Simulation summary

Calculations on HfNi2Be3 [P6/mmm, No. 191] (without spin polarization) with PBE yield a shear modulus G of 84 GPa and a Young's modulus E of 215 GPa.
With r2SCAN, we obtain for Be2B2O5 [C2/c, No. 15] a shear modulus G of 68 GPa and a Young's modulus E of 172 GPa.
With r2SCAN, we obtain for C14 ZrOs2 a shear modulus G of 97 GPa and a Young's modulus E of 261 GPa.
Calculations on Zr3IrC [Cmcm, No. 63] with r2SCAN yield a shear modulus G of 69 GPa and a Young's modulus E of 183 GPa.
Calculations on GdAlSi [I41md] with r2SCAN yield a shear modulus G of 62 GPa and a Young's modulus E of 152 GPa.
Calculations on LaZnSi [I41md, No. 109] with r2SCAN yield a shear modulus G of 57 GPa and a Young's modulus E of 139 GPa.
With r2SCAN, we obtain for MgTi2Cu2P4 [P-3m1, No. 164] a shear modulus G of 66 GPa and a Young's modulus E of 167 GPa.
With PBE, we obtain for Ni7Ga [Fm-3m] a shear modulus G of 82 GPa and a Young's modulus E of 215 GPa.